Crystal; Theory; Remark; Result
tetragonal Ga2AsP(112) [zincblende (110)] on top of tetragonal AlGaAs2(112) [zincblende (110)], lattice match 3; HSE06 hybrid DFT; not checked against measurements; "valence-band offset (Ga2AsP minus AlGaAs2) 0.04 eV; conduction-band offset (Ga2AsP minus AlGaAs2) 0.04 eV"
tetragonal InGaAs2(112) [zincblende (110)] on top of cubic Cu3NbSe4(110); r²SCAN+rVV10 with HSE06 band edges; -; "valence-band offset (InGaAs2 minus Cu3NbSe4) 0.73 eV; conduction-band offset (InGaAs2 minus Cu3NbSe4) -0.86 eV"
vertical SnSe2/PtTeS heterostructure of monolayers; r²SCAN+rVV10 with HSE06 band edges; this method failed a lab check: barrier for holes; valence-band offset (PtTeS minus SnSe2) 0.116 eV
crystalline NbTc on amorphous HfO2 with 7 O/nm² between them; r2SCAN meta-GGA; "a learned potential made the glass; this method failed its lab check"; effective work function 4.308 eV
Mo/GaAs(001) stack; r2SCAN meta-GGA; -; areal energy density of the interface 1.47 J m⁻²
RuAl/AlSb(110) stack; r²SCAN with HSE06 band edges; "this method failed a lab check: a barrier's change between two contacts on one III–V crystal; this method failed a lab check: a barrier's change between two nitrides or other such compounds on Si or Ge"; "Ec − EF at the interface 0.73 eV; EF − Ev at the interface 0.84 eV"
NbAu2 on AlN(000-1); r2SCAN meta-GGA; -; areal energy density of the interface 1.91 J m⁻²
interface of Si0.875Sn0.125 with Si on Si(110); HSE06 with spin–orbit coupling; -; "conduction-band offset (Si minus Si0.875Sn0.125) 0.227 eV; valence-band offset (Si0.875Sn0.125 minus Si) 0.526 eV; theoretical band gap Eg of Si0.875Sn0.125 0.370 eV; theoretical band gap Eg of Si 1.123 eV"
interface of Ba0.5Pb0.5Hf0.75Ti0.25O3 with KTaO3 on Ba0.5Pb0.5Hf0.75Ti0.25O3(001); a dielectric-dependent hybrid with spin–orbit coupling; this method failed a lab check: barrier for electrons; conduction-band offset (KTaO3 minus Ba0.5Pb0.5Hf0.75Ti0.25O3) -0.556 eV
cubic YP(100)/tetragonal Ga2AsP(001) [zincblende (100)] junction; r²SCAN+rVV10; -; "minimum interfacial distance 2.75 angstrom; interface dipole (ID) -1.03 eV"
LaSi/CdZnTe2(001) stack; r2SCAN meta-GGA; -; areal energy density of the interface -0.83 J m⁻²
IrSi on Si(110), with segregated Pt; r2SCAN meta-GGA; -; areal energy density of the interface 0.62 J m⁻²
single-layer SnS2 supported on Mo(100); r²SCAN+rVV10 with HSE06 band edges; "the sheet didn't stay whole; this method failed a lab check: a barrier's change between two contacts, against spectra"; "Ec − EF at the interface 0.609 eV; EF − Ev at the interface 1.854 eV"
cubic PrMg2(100)/cubic KF(100) junction; r²SCAN+rVV10; this method failed a lab check: work of separation; interfacial work of separation 0.59 J m⁻²
cubic NdZn(110)/cubic InAs(110) contact; r²SCAN+rVV10 with HSE06 band edges; "this method failed a lab check: a barrier's change between two metals on one substrate; 4f levels left out"; "Ec − EF at the interface -0.58 eV; EF − Ev at the interface 0.87 eV"
tetragonal Cu2WS4(001) on top of orthorhombic MgGeN2(010); r²SCAN+rVV10 with HSE06 band edges; -; "valence-band offset (Cu2WS4 minus MgGeN2) -0.29 eV; conduction-band offset (Cu2WS4 minus MgGeN2) -2.15 eV"
tetragonal NbAs(101)/hexagonal MgB2(10-11) junction; r²SCAN+rVV10; -; "interfacial work of separation 2.14 J m⁻²; minimum interfacial distance 2.03 angstrom; Φ(NbAs) − Φ(MgB2) 0.92 eV"
trigonal CaMg2Sb2(0001)/rhombohedral ScCl3(0001) junction; r²SCAN+rVV10; -; "interfacial work of separation 0.21 J m⁻²; minimum interfacial distance 2.78 angstrom; interface dipole (ID) -0.15 eV"
tetragonal RuO2(110)/tetragonal Ni3P(110) junction; r²SCAN+rVV10; -; "interfacial work of separation 1.66 J m⁻²; minimum interfacial distance 1.67 angstrom; Φ(RuO2) − Φ(Ni3P) 0.61 eV"
hexagonal LiNbO2(0001) on top of orthorhombic MgNb2O6(100); r²SCAN+rVV10 with HSE06 band edges; -; "valence-band offset (LiNbO2 minus MgNb2O6) 4.25 eV; conduction-band offset (LiNbO2 minus MgNb2O6) 1.43 eV"
TiSi2 on Si(001), with segregated Li; r²SCAN with HSE06 band edges; this method failed its lab check; "Ec − EF at the interface 0.41 eV; EF − Ev at the interface 0.71 eV"
hexagonal NbB2(10-11)/tetragonal CuGaTe2(110) junction; r²SCAN+rVV10; this method failed a lab check: work of separation; interfacial work of separation 1.12 J m⁻²
hexagonal Zr(10-11)/cubic LuNiSb(110) junction; r²SCAN+rVV10; this method failed a lab check: work of separation; interfacial work of separation 2.83 J m⁻²
3C-SiC–Dy2Si2O7 interface; r²SCAN with hybrid band edges; "a learned potential made the glass; this method failed its lab check; 4f levels left out"; "conduction band offset (CBO, Dy2Si2O7 minus 3C-SiC) 3.267 eV; valence band offset (VBO, barrier for holes from 3C-SiC into Dy2Si2O7) 1.771 eV"
P-4m2 Ga2AsP(100) [zincblende (110)] on Fm-3m AgBr(100); r²SCAN+rVV10 with HSE06 band edges; -; "valence-band offset (Ga2AsP minus AgBr) 1.00 eV; conduction-band offset (Ga2AsP minus AgBr) 0.81 eV"
P21/c La2Si2O7(001) on P42/mnm GeO2(101); r²SCAN+rVV10 with HSE06 band edges; -; "valence-band offset (La2Si2O7 minus GeO2) -0.51 eV; conduction-band offset (La2Si2O7 minus GeO2) 2.69 eV"
interface of In0.0625Al0.9375As with Al0.6875Ga0.3125As on GaAs(001); HSE06 with spin–orbit coupling; -; "conduction-band offset (Al0.6875Ga0.3125As minus In0.0625Al0.9375As) 0.150 eV; valence-band offset (In0.0625Al0.9375As minus Al0.6875Ga0.3125As) -0.119 eV; theoretical band gap Eg of In0.0625Al0.9375As 1.923 eV; theoretical band gap Eg of Al0.6875Ga0.3125As 1.954 eV"
interface of Ge on Si0.25Ge0.75(001); r2SCAN meta-GGA; the alloy is an ordered stand-in; "valence-band offset (Ge minus Si0.25Ge0.75) 0.20 eV; conduction-band offset (Ge minus Si0.25Ge0.75) 0.07 eV"
Pm-3m LaZn(111) on R-3c Al2O3(01-12); r²SCAN+rVV10; this method failed a lab check: work of separation; interfacial work of separation 1.49 J m⁻²
Pnnm Ti2Se(100) on R-3m BaTiF6(10-10); r²SCAN+rVV10 with HSE06 band edges; this method failed a lab check: a barrier's change between two metals on one substrate; "Ec − EF at the interface 0.51 eV; EF − Ev at the interface 6.13 eV"
cubic BP(100) on top of orthorhombic SrIn2O4(001); r²SCAN+rVV10 with HSE06 band edges; -; "valence-band offset (BP minus SrIn2O4) 2.89 eV; conduction-band offset (BP minus SrIn2O4) 1.35 eV"
largely disordered LuPt/Al2O3 interface, with 4.5 interfacial O atoms per nm²; r²SCAN with HSE06 band edges; "a learned potential made the glass; doubtful"; EF − Ev at the interface 4.694 eV